Simulation summary

Compound	Space group	Case	Functional	Remark	Result	measured
MoB4	P63/mmc	-	PET-OMAD-S (machine-learned potential)	without LO-TO splitting	ω_max(Γ) 930 cm^-1	-
orthorhombic ordered Ta0.5Nb0.5Au4	Cmmm	-	SCAN	-	D(E) averaged from about 0.4 eV below to about 0.4 eV above EF 0.440 states/eV per atom	-
tetragonal ordered Mg0.5Cd0.5S	P4/mmm	-	PET-OMAD-S (machine-learned potential)	-	lowest zone-center optical phonon frequency (negative if imaginary) 76.36 cm^-1	-
hexagonal NbIrCo	P63/mmc	+1.2% strain applied along the [11-20] axis	r2SCAN	-	mean transverse normal strain -0.343 %	-
rhombohedral ZnSiS3	R-3	-	PET-OMat-S+D3(BJ) (machine-learned potential)	-	formation energy from the elements -0.66 eV per atom	-
monoclinic CsC2O2	C2/m	+1.2% strain applied along the [010] axis	PBEsol	-	cell volume per atom 18.8 A^3/atom	-
orthorhombic CaRu2C2	Fddd	-	PBEsol	-	formation energy from the elements -0.10 eV per atom	-
tetragonal LaOI (lanthanum oxyiodide)	P4/nmm	-	r²SCAN+D3(BJ)	-	lattice parameter a 4.149 Å; density 5.932 g/cc; ⟨dNN⟩ 2.753 Å	a = 4.144, c = 9.126 Å (PbFCl type)